DFT results

Calculations on the (001) surface of AgRu(SO4)2 (space group C2/m) (ending in half a plane of Ag over O, from the bulk band edges) with hybrid DFT (HSE06) yield an electron affinity (EA) of 3.62 eV.
Calculations on Pa2CCl2 (space group #166) with r2SCAN+rVV10 yield a N(E_F) with SOC of 0.42 per eV per atom.